Computed values

[r2SCAN+rVV10 shifted to the HSE06 gap] Cs7SbH2Br2 (Imm2, #44): long-wavelength limit of the optical refractive index n_∞ = 2.08, optical permittivity ε_opt = 4.31, 589 nm refractive index = 3.21, birefringence in the long-wavelength limit = 0.009, double refraction for 589 nm light = 1.596, E_onset (direct absorption, α = 1/μm) = 1.63 eV
[r2SCAN+U shifted to the HSE06 gap] CeK2RbCl6 (P2_1/c, #14): long-wavelength limit of the optical refractive index n_∞ = 1.53, optical permittivity ε_opt = 2.33, 589 nm refractive index = 1.54, birefringence in the long-wavelength limit = 0.007, double refraction for 589 nm light = 0.007, Abbe coefficient = 63
[r2SCAN shifted to the HSE06 gap] pyrite-type manganese diselenide: long-wavelength limit of the optical refractive index n_∞ = 3.04, optical permittivity ε_opt = 9.22, 589 nm refractive index = 3.75, E_onset (direct absorption, α = 1/μm) = 1.87 eV, theoretical offset of the absorption onset above the band gap = 0.26 eV, E_onset (direct absorption, α = 10/μm) = 2.00 eV
[r2SCAN shifted to the HSE06 gap with spin–orbit coupling] BeTlNaCl4 (P2_1/m, #11): long-wavelength limit of the optical refractive index n_∞ = 1.81, optical permittivity ε_opt = 3.27, 589 nm refractive index = 1.84, birefringence in the long-wavelength limit = 0.051, double refraction for 589 nm light = 0.057, Abbe coefficient = 32
[r2SCAN+rVV10 shifted to the HSE06 gap] Ca3EuBr8 (R-3m): long-wavelength limit of the optical refractive index n_∞ = 1.73, optical permittivity ε_opt = 2.99, 589 nm refractive index = 1.76, birefringence in the long-wavelength limit = 0.051, double refraction for 589 nm light = 0.067, Abbe coefficient = 24
[r2SCAN shifted to the HSE06 gap] LaSeF (lanthanum fluoride selenide) (P-6m2, #187): long-wavelength limit of the optical refractive index n_∞ = 2.37, optical permittivity ε_opt = 5.63, 589 nm refractive index = 2.57, birefringence in the long-wavelength limit = 0.107, double refraction for 589 nm light = 0.077, E_onset (direct absorption, α = 1/μm) = 2.22 eV
[r2SCAN shifted to the HSE06 gap] MgBaH3F (Cmcm, #63): long-wavelength limit of the optical refractive index n_∞ = 1.83, optical permittivity ε_opt = 3.35, 589 nm refractive index = 1.88, birefringence in the long-wavelength limit = 0.023, double refraction for 589 nm light = 0.033, Abbe coefficient = 23
[r2SCAN shifted to the HSE06 gap] LiRbTeO4 (I-4, #82): long-wavelength limit of the optical refractive index n_∞ = 1.62, optical permittivity ε_opt = 2.63, 589 nm refractive index = 1.65, birefringence in the long-wavelength limit = 0.003, double refraction for 589 nm light = 0.004, Abbe coefficient = 36
[r2SCAN+U shifted to the HSE06 gap] FeNi2GeO6 (P1, #1): long-wavelength limit of the optical refractive index n_∞ = 2.44, optical permittivity ε_opt = 5.94, 589 nm refractive index = 3.02, birefringence in the long-wavelength limit = 0.433, double refraction for 589 nm light = 1.127, E_onset (direct absorption, α = 1/μm) = 2.11 eV
[r2SCAN shifted to the HSE06 gap] ordered Ta0.25Nb0.75VO5 (Pm, #6): long-wavelength limit of the optical refractive index n_∞ = 2.10, optical permittivity ε_opt = 4.40, 589 nm refractive index = 2.20, birefringence in the long-wavelength limit = 0.024, double refraction for 589 nm light = 0.024, Abbe coefficient = 14
[r2SCAN shifted to the HSE06 gap] Np3Tl2RbO12 (R-3m, #166): long-wavelength limit of the optical refractive index n_∞ = 2.19, optical permittivity ε_opt = 4.81, 589 nm refractive index = 2.33, birefringence in the long-wavelength limit = 0.082, double refraction for 589 nm light = 0.187, E_onset (direct absorption, α = 1/μm) = 3.10 eV
[r2SCAN+rVV10 shifted to the HSE06 gap] Ca5GeSb2 (Pnma, #62): long-wavelength limit of the optical refractive index n_∞ = 3.31, optical permittivity ε_opt = 10.9, 589 nm refractive index = 4.21, birefringence in the long-wavelength limit = 0.176, double refraction for 589 nm light = 0.346, E_onset (direct absorption, α = 1/μm) = 1.16 eV